Computed values

θ-aluminum oxide by LAK (remark: doubtful: it includes the strain energy of another functional's geometry) -> E_f -3.3 eV per atom [expt.: Al2O3 (corundum, R-3c): formation enthalpy = -1675 kJ/mol, or -3.4726 eV/atom (298 K)]
strontium magnesium selenide (Sr3MgSe4) (Pm-3m, #221) by PBEsol -> E_f -1.8 eV per atom
Ti3MoAl8 (Imm2) by LDA (remark: doubtful: it includes the strain energy of another functional's geometry) -> E_f -0.4 eV per atom
sodium yttrium sulfide (NaYS2) (R-3m, #166) by r²SCAN -> E_f -2.2 eV per atom
HgCdPbSeTe2 (Cm, #8) by LDA (remark: doubtful: it includes the strain energy of another functional's geometry) -> E_f -0.2 eV per atom
Cs2TeCl6 (Fm-3m) by PBE (remark: doubtful: it includes the strain energy of another functional's geometry) -> E_f -1.3 eV per atom
chromium tantalate (CrTaO4) (Cmmm, #65) by PBE (remark: doubtful: it includes the strain energy of another functional's geometry) -> E_f -2.4 eV per atom
HfZrO4 (Pmmn) by RPBE (remark: doubtful: it includes the strain energy of another functional's geometry) -> E_f -3.2 eV per atom
strontium cadmium fluoride (SrCd3F8) (Pm-3m, #221) by PBEsol -> E_f -2.6 eV per atom
Mo3SeS5 (Cm, #8) by LDA -> E_f -1.0 eV per atom
ordered PdTe0.5Se1.5, sheet by PBEsol (remark: doubtful: it includes the strain energy of another functional's geometry) -> E_f -0.2 eV per atom
ordered W0.5Mo0.5Te2 (Pmma, #51) by rev-vdW-DF2 -> E_f -0.2 eV per atom
tantalum titanium selenide (TaTi2Se6) (C2/m, #12), sheet, 1-layer-thick film by rVV10 -> E_f -0.9 eV per atom
Mg3AsSb (Pmm2, #25) by PET-OMat-S (machine-learned potential) -> E_f -0.4 eV per atom
Fe-Pt-Hg compound FePt2Hg (P4/mmm, #123) by SevenNet-0 (machine-learned potential) -> E_f 0.0 eV per atom
Fe-Pt-Ni compound Fe4Pt5Ni7 (Cmm2, #35) by AM05 (remark: doubtful: it includes the strain energy of another functional's geometry) -> E_f -0.1 eV per atom
AlScBaB2O7 (R3, #146) by r²SCAN (remark: doubtful: it includes the strain energy of another functional's geometry) -> E_f -3.1 eV per atom
rutile (titanium dioxide) by LDA (remark: doubtful: it includes the strain energy of another functional's geometry) -> E_f -3.4 eV per atom [expt.: formation enthalpy = -218 kcal/mol (rutile, 298 K)]
α-sodium disulfide by PET-OMAD-S+D3(BJ) (machine-learned potential) -> E_f -1.0 eV per atom [expt.: formation enthalpy = -201.3 kJ/mol (298 K)]
magnesium zinc selenide (Mg5Zn2Se7) (Immm, #71) by MS2 (remark: doubtful: it includes the strain energy of another functional's geometry) -> E_f -1.1 eV per atom
ordered TaAs0.5P0.5 (Imm2, #44) by MACE-MPA-0 (machine-learned potential) -> E_f -0.7 eV per atom
Li2La2Si2Ge (Cmc21) by LAK -> E_f -0.7 eV per atom
tantalum molybdenum nitride (Ta2MoN3) (R32, #155) by PBE -> E_f -1.1 eV per atom
SnPb3CGe3 (Amm2) by MACE-MPA-0 (machine-learned potential) -> E_f 0.5 eV per atom